BrCl2K3 (I4/mmm, No. 139), +3% strain applied along the [110] axis
functional: DFT-PBE
V/N: 34.9 A^3/atom

Ag2AlCu (Pmm2, No. 25)
functional: DFT-PBE
formation enthalpy: -0.05 eV atom⁻¹

InN4ScY2 (P2/m, No. 10)
functional: PET-MAD-S 1.6 (machine-learned potential)
softest optical mode frequency at q = 0 (negative if unstable): 108.9 cm^-1

RhRu (C2, No. 5)
functional: DFT-PBE
density of states N(E) averaged over approximately EF ± 0.2 eV: 0.973 states/eV per atom

GeS2 (I-42d, No. 122), +1% strain applied along the [110] axis
functional: DFT-PBE
mean transverse strain ε_trans: -0.216 %

Na2NbO6Ta (R3, No. 146)
functional: SevenNet-0 (machine-learned potential)
V/N: 12.4 A^3/atom

NbTiS4 (P-3m1)
functional: r2SCAN+D3(BJ)
formation enthalpy: -1.41 eV atom⁻¹

AlGa3Li4O8 (P1, No. 1), -2.4% biaxial strain parallel to (001)
functional: DFT-PBEsol
V/N: 10.4 A^3/atom